Simulation summary

aqueous [Hf(HPO4)(H2PO4)(OH)3(H2O)]²⁻, octahedral, singlet, ligand bound by 2 phosphoryl O, protonated at phosphoryl O ×3; ligand, in any protonation state: phosphate by ωB97M-V/SMD//B3LYP-D4 with 12 explicit outer waters → net intrinsic atomic orbital charge of the outer-sphere water molecules -0.43 e
aqueous [V(NH3)(H2O)5]²⁺, octahedral, quartet by ωB97M-V/SMD//B3LYP-D4 with 12 explicit outer waters → net intrinsic atomic orbital charge of the outer-sphere water molecules 0.57 e
aqueous [Cd(C2H3O2)(OH)(H2O)3], octahedral, singlet, ligand bound by 2 carboxyl O; ligand, in any protonation state: acetate by ωB97M-V/SMD//B3LYP-D4 with 12 explicit outer waters → net intrinsic atomic orbital charge of the outer-sphere water molecules -0.04 e
neutral complex [V(C6H5O7)(H2O)3] in water, octahedral, triplet, ligand bound by 1 alcohol O and 2 carboxyl O, protonated at carboxyl O; ligand, in any protonation state: citrate by ωB97M-V/SMD//B3LYP-D4 with 12 explicit outer waters → net intrinsic atomic orbital charge of the outer-sphere water molecules 0.12 e